DFT-r2SCAN predicts that TlSc2IO8 in Cmmm has a calculated min. direct gap of 1.94 eV and a calculated band gap including spin-orbit coupling of 1.95 eV.

r2SCAN+rVV10 predicts that Np$_{3}$InRb$_{4}$S$_{8}$ in R$\bar{3}$m has a minimum In–S interatomic distance of 2.73 Å, a minimum Np–S interatomic distance of 2.81 Å and a minimum Rb–S interatomic distance of 3.30 Å.

r2SCAN+rVV10 predicts that Ba6Sb2AsTe in P21/c has an average Bader charge of Ba of 1.23 e, an average Bader charge of Sb of -1.97 e, an average Bader charge of As of -1.92 e and an average Bader charge of Te of -1.54 e.

DFT-r2SCAN predicts that In$_{2}$Ti$_{8}$Sb in C2/m has a logarithmic volume derivative of the magnetic moment of 2.75 and a bulk modulus of 107 GPa.

r2SCAN shifted to the HSE06 gap predicts that Mo$_{2}$ScCsO$_{8}$ in P$\bar{3}$m1 has a n(E ⊥ c) at 589 nm of 1.84 and an index of refraction for c-polarized light (589 nm) of 1.86.

DFT-r2SCAN predicts that Pd$_{4}$Ru in I4/m has a nearest-neighbour spacing d(Pd–Pd) of 2.74 Å and a minimum Ru–Pd interatomic distance of 2.75 Å.

DFT-r2SCAN gives Sc$_{8}$P$_{3}$NS$_{3}$ in R$\bar{3}$m a G of 68.1 GPa, a Young's modulus of elasticity of 165 GPa, a Poisson ratio of 0.21, a density ρ of 3.38 g cm⁻³, a bulk modulus of 96.3 GPa and an A^U of 0.37.

r2SCAN+rVV10 predicts that CuRuBa$_{2}$N in P4/mmm has a minimum Ru–N interatomic distance of 1.89 Å, a minimum Ba–N interatomic distance of 2.84 Å and a minimum Ba–Cu interatomic distance of 3.41 Å.

DFT-r2SCAN gives UMn$_{2}$Li$_{3}$S$_{6}$ in C2/m a magnitude of the Mn spin magnetic moment with spin-orbit coupling of 4.31 μB and a magnitude of the U spin magnetic moment with spin-orbit coupling of 1.09 μB.

DFT-r2SCAN gives PtPd$_{14}$Se in Amm2 a minimum Pd–Se interatomic distance of 2.51 Å, a minimum Pd–Pt interatomic distance of 2.72 Å and a nearest-neighbour spacing d(Pd–Pd) of 2.74 Å.

r2SCAN+rVV10 predicts that C$_{7}$H$_{8}$N$_{2}$OS in P2$_{1}$/c has a magnitude of C$_{Q}$(S) of 28.0 MHz and a highest ν$_{NQR}$(S) of 14.7 MHz.

r2SCAN+rVV10 gives β-CsSb an E$_{hull}$ of 0.0 meV atom⁻¹, a cohesive energy of the solid of 2.41 eV per atom, a density ρ of 4.66 g cm⁻³ and a spin-orbit-corrected formation energy per atom of -0.627 eV per atom. When CsSb (P212121) is measured, the density is 4.58 g/cm³ (X-ray).

r2SCAN+rVV10 predicts that SnCa$_{3}$I$_{2}$ in Immm has a mean atomic volume of 34.6 Å³ per atom.

DFT-r2SCAN gives IrRh$_{3}$Y$_{2}$Si$_{4}$ in P$\bar{4}$m2 a ρλ along the worst axis of 20.3 ×10⁻¹⁶ Ω m².

DFT-r2SCAN gives ordered SrHf$_{0.5}$Zr$_{0.5}$P$_{2}$ in P2/m a minimum Hf–P interatomic distance of 2.67 Å, a minimum Zr–P interatomic distance of 2.69 Å and a minimum Sr–P interatomic distance of 3.01 Å.

DFT-r2SCAN gives ScGd$_{3}$O$_{6}$ in Cmc2$_{1}$ a largest sphere-integrated spin magnetisation of 6.86 μB, an average spin splitting in the highest 1 eV of occupied states of 0.018 eV, an average spin splitting in the lowest 1 eV of unoccupied states of 0.010 eV and an altermagnetic stabilisation energy, min E$_{other}$ − min E$_{AM}$ of -0.1 meV per magnetic atom.